Task: estimate the r²SCAN result for Li3Al2(PO4)3 (space group C2).
Answer: energy above the lowest-energy combination of other phases 65 meV per atom and cohesive energy per atom 5.49 eV/atom

Task: estimate the r²SCAN result for Na3ZrCl6F (space group P63mc).
Answer: energy above the lowest-energy combination of other phases 94 meV per atom

Task: estimate the r²SCAN+U+rVV10 result for manganese(II) bicarbonate (Mn(HCO3)2) (space group C2/c).
Answer: energy above the lowest-energy combination of other phases 28 meV per atom

Q: What does PBE give for VSiB (space group Cmcm)?
A: The energy above the lowest-energy combination of other phases is 27 meV per atom.